Computed values

| formula | symmetry | system | method | remark | result | experimental value |
|---|---|---|---|---|---|---|
| hexagonal NaBaPdH3 | P6_3/mmc, #194 | Ca replacing Na, 1 in 6 | DFT-PBE | - | net μ_spin per cell 0.989 Bohr magnetons; maximum site-projected spin moment 0.071 Bohr magnetons | - |
| monoclinic Mo6CoNiB6 | C2/m, #12 | - | DFT-r2SCAN | - | DOS within ~0.4 eV of E_F 0.389 states/eV per atom; mixing energy relative to Mo3CoB3 and Mo3NiB3 in the Cmcm structure -2.445 meV atom⁻¹ | - |
| rhombohedral In2PAs | R-3m, #166 | Si replacing P, 1 in 7 | DFT-PBE | - | DOS within ~0.4 eV of E_F 0.509 states/eV per atom | - |
| HfTiN2 | P4/mmm | neutral Ti vacancy, under +2% of biaxial strain in the (001) plane, 32-atom cell | DFT-PBE | - | DOS within ~0.4 eV of E_F 0.397 states/eV per atom | - |
| Mg2Zn3S4Se | Cm | neutral Mg vacancy (next to 4 S), 30-atom cell, from the pure elements | r2SCAN+D4 | doubtful: it includes the strain energy of another functional's geometry | E_f 6.38 eV | - |
| monoclinic ScInYGaN4 | P2/m, #10 | neutral In-on-Sc antisite defect, 32-atom cell, from the pure elements | DFT-PBEsol | - | E_f 4.24 eV | - |
| trigonal Sn2SiGe3(11-20) surface | P3m1, #156 | 4.2 Å film, hydrogen-capped | DFT-PBEsol | - | excess energy per unit surface area vs. the bulk and free H2 molecules 0.329 J m-2 | - |
| LiAg2Ga | Fm-3m | Cd substituting for Ag, 1 in 16 | DFT-PBEsol | - | DOS within ~0.4 eV of E_F 0.266 states/eV per atom | - |
| scheelite-type silver(I) perrhenate(001) surface | - | 5.7 Å film | HSE06@PBE | - | ionization energy 8.40 eV | - |
| monoclinic InGa2AlP4 | C2, #5 | - | HSE06@PBE | - | calculated energy gap 2.30 eV | - |
| monoclinic ZrTiSi4(010) surface | P2_1/m, #11 | 7.3 Å film | DFT-PBEsol | - | DOS within ~0.2 eV of E_F 0.449 states/eV per atom | - |
| trigonal MgCdZn2O4 | P3m1, #156 | - | PBE+D3 | - | hole eff. mass (directional harmonic avg.) 0.751 mₑ | - |
| Cs3HBr2 | P-6m2 | (11-20) surface, 7.3 Å film | PBE+D3 | - | ionization energy 3.09 eV | - |
| orthorhombic Sn4Si3GeO16 | Imm2, #44 | neutral Sn vacancy defect (site 3 of 4), 24-atom cell, from the pure elements | DFT-r2SCAN | doubtful: it includes the strain energy of another functional's geometry | E_f 11.73 eV | - |
| trigonal Zn2SSe(11-20) surface | P3m1, #156 | 9.9 Å film | HSE06+D3(BJ)-ATM | - | calculated energy gap 3.15 eV | - |
| galena (PbS) | Fm-3m | (001) surface, 15.0 Å film | DFT (LDA) | - | ionization energy 4.69 eV | PbS (Fm-3m): ionisation energy 5 eV (photoemission threshold) |
| diantimony tritelluride | - | Br replacing Te (6-fold site) in a sheet, 8.33% Br | DFT-HSE06 | doubtful | net μ_spin per cell 0.500 Bohr magnetons; maximum site-projected spin moment 0.026 Bohr magnetons | - |
| trigonal WMoSSe3 | P3m1, #156 | As replacing S, 1 in 4 | rev-vdW-DF2 | - | lattice parameter along the a axis 3.286 angstrom; cell length c 12.74 angstrom; average distance from the dopant site to its 3 nearest neighbors 2.545 angstrom; volume change per atom 0.007 % | - |
| orthorhombic IrSbTe(100) surface | Pca2_1, #29 | 12.8 Å film | DFT-r2SCAN | - | ionization energy 4.93 eV | - |
| alpha-quartz silicon(IV) oxide(0001) surface | - | 7.4 Å film | HSE06@PBE | - | ionization energy 9.83 eV | SiO2 (amorphous): ionisation energy 9.4 eV |
| TiO2 | P6222 | Br substituting for O, 16.7% Br | DFT-PBEsol | - | calculated width of the largest electronic gap close to E_F 3.326 eV; calculated HOMO-LUMO gap 0.000 eV | undoped TiO2 (phase not stated): band gap 3.0 eV (298 K) |
| orthorhombic carborundum(100) surface | Ama2, #40 | 7.2 Å film | optB86b-vdW | doubtful: it includes the strain energy of another functional's geometry | E_surf 0.75 J m-2 | SiC (phase not stated): mean surface energy 2.8 J/m² (ceramic) |
| PbSnSTe | R3m | (11-20) surface, 4.4 Å film | PET-OMAD-S (machine-learned potential) | - | E_surf 0.23 J m-2 | - |
| NiAl7 | P-6m2 | (11-20) surface, 4.2 Å film | DFT-PBEsol | - | E_surf 1.26 J m-2 | - |